First-principles data

| Formula | Space group | Method | Result |
|---|---|---|---|
| C3H5N9 | P-1 | HSE06 | theoretical Eg (direct) 4.67 eV; theoretical band gap with SOC 4.53 eV |
| BaMg2Ti2O7 | Imm2 | r2SCAN | mean Ba Bader volume 21.0 Å^3; mean Mg Bader volume 4.5 Å^3; mean Ti Bader volume 7.0 Å^3; mean O Bader volume 13.4 Å^3 |
| Ti6Au2ON | Fm-3m | r2SCAN | E_f -1.29 eV/atom |
| SrSn3I8 | R-3m | r²SCAN+SOC | spin splitting of the valence band 0.00 meV; linear-in-k valence-band spin-splitting parameter 0.00 eV Å; spin-splitting energy ΔE (CB) 0.00 meV; CB spin-splitting coefficient α 0.00 eV Å |
| Eu11Cd6Sb12 | C2/m | r²SCAN+rVV10 | DOS at EF 0.16 per eV per atom |
| La2GeTe | Pmmn | r²SCAN+rVV10 | per-atom electron population of the occupied La(5d) states 2.0; per-atom electron population of the occupied La(4f) states 0.1; occupied La 4f band centre relative to EF -1.25 eV; per-atom electron population of the occupied Ge(4s) states 1.4; occupied Ge 4s band centre relative to EF -7.04 eV; per-atom electron population of the occupied Ge(4p) states 3.1 |
| CaYIr4Ge4 | P4/mmm | r2SCAN | unscreened plasma frequency 4.20 eV; root-mean-square Fermi velocity 6.22 ×10⁵ m/s; product of resistivity and mean free path 18.4 ×10⁻¹⁶ Ω m²; min. plasma freq. 3.68 eV; largest principal value of ωp 5.08 eV; figure of merit ρλ along the optimal transport axis 13.1 ×10⁻¹⁶ Ω m² |
| Pd14GaSn | P4/mmm | r2SCAN | DOS at EF 0.87 per eV per atom |